{"formula": "rhombohedral lithium osmium oxide LiOsO3", "sg": "R-3c, #167", "case": "+0.75% biaxial strain in the (0001) plane", "xc": "GGA-PBEsol", "electronic DOS in a window of about ±0.2 eV centered on the Fermi energy [states/eV per atom]": 0.540, "strain energy per atom [meV/atom]": 0.990, "avg. in-plane stress (+ = tension) [GPa]": 2.183}
{"formula": "TaNbC", "sg": "P2/m", "case": "+1% biaxial strain in the (001) plane", "xc": "SCAN", "electronic DOS in a window of about ±0.2 eV centered on the Fermi energy [states/eV per atom]": 0.250}
{"formula": "orthorhombic SnPb2SiGe4", "sg": "Amm2, #38", "case": "-0.75% biaxial strain in the (010) plane", "xc": "r²SCAN", "remark": "doubtful: the average over energy may be far from the value at the Fermi level itself, and can even change the other way", "electronic DOS in a window of about ±0.2 eV centered on the Fermi energy [states/eV per atom]": 0.066}
{"formula": "monoclinic Co2Ni2GeSi3", "sg": "Pm, #6", "case": "-3% biaxial strain in the (100) plane", "xc": "GGA-PBEsol", "electronic DOS in a window of about ±0.2 eV centered on the Fermi energy [states/eV per atom]": 0.358, "strain energy per atom [meV/atom]": 17.87, "avg. in-plane stress (+ = tension) [GPa]": -7.852}
{"formula": "AuInSn3", "sg": "Cc", "case": "-0.5% uniaxial strain along [001]", "xc": "RPBE", "electronic DOS in a window of about ±0.2 eV centered on the Fermi energy [states/eV per atom]": 0.385}
{"formula": "NaAu2", "sg": "Fd-3m", "case": "at 2.5 GPa", "xc": "GGA-PBE", "electronic DOS in a window of about ±0.2 eV centered on the Fermi energy [states/eV per atom]": 0.229}
{"formula": "rhombohedral Cu2OSe", "sg": "R-3m, #166", "xc": "r²SCAN", "electronic DOS in a window of about ±0.2 eV centered on the Fermi energy [states/eV per atom]": 0.426, "average electron speed at the Fermi level [10⁵ m/s]": 5.400}
{"formula": "hexagonal MnRh3B2C2", "sg": "P-6m2, #187", "case": "+2.4% uniaxial strain along [0001]", "xc": "GGA-PBE", "electronic DOS in a window of about ±0.2 eV centered on the Fermi energy [states/eV per atom]": 0.282}
{"formula": "Fe2Ni2O", "sg": "Cmmm", "case": "+1.5% uniaxial strain along [001], other dimensions held", "xc": "GGA-PBE", "electronic DOS in a window of about ±0.2 eV centered on the Fermi energy [states/eV per atom]": 0.653, "spin polarization around the Fermi energy [%]": -62.61, "largest atomic spin magnetic moment [μ_B]": 2.956}
{"formula": "TaHf2NbGe4", "sg": "Pmmm", "xc": "PBE+D3(BJ)", "electronic DOS in a window of about ±0.2 eV centered on the Fermi energy [states/eV per atom]": 0.468}
{"formula": "trigonal Sr2GeReO6", "sg": "P-3m1, #164", "xc": "BLYP", "remark": "not the ground state", "electronic DOS in a window of about ±0.2 eV centered on the Fermi energy [states/eV per atom]": 0.243, "spin polarization around the Fermi energy [%]": 40.80, "largest atomic spin magnetic moment [μ_B]": 2.080}
{"formula": "TiBiO3", "sg": "Pm-3m", "xc": "GGA-PBEsol", "electronic DOS in a window of about ±0.2 eV centered on the Fermi energy [states/eV per atom]": 0.480, "G_H [GPa]": 46.67, "Young's modulus E in the Hill approximation [GPa]": 129.7, "elastic constant C11 [GPa]": 311.3, "elastic constant C12 [GPa]": 136.2, "elastic constant C44 [GPa]": 29.78}
{"formula": "monoclinic SnGe6Pb", "sg": "Pm, #6", "xc": "LAK", "remark": "doubtful", "electronic DOS in a window of about ±0.2 eV centered on the Fermi energy [states/eV per atom]": 0.059}
{"formula": "cubic Ru", "sg": "Im-3m, #229", "xc": "GGA-PBEsol", "electronic DOS in a window of about ±0.2 eV centered on the Fermi energy [states/eV per atom]": 1.849, "average electron speed at the Fermi level [10⁵ m/s]": 3.849}
{"formula": "β-WB", "sg": "Cmcm, #63", "xc": "GGA-PBE", "electronic DOS in a window of about ±0.2 eV centered on the Fermi energy [states/eV per atom]": 0.410, "average electron speed at the Fermi level [10⁵ m/s]": 6.550}
{"formula": "orthorhombic copper hafnium titanium antimonide CuHfTiSb3", "sg": "Pmm2, #25", "xc": "GGA-PBE", "electronic DOS in a window of about ±0.2 eV centered on the Fermi energy [states/eV per atom]": 0.647}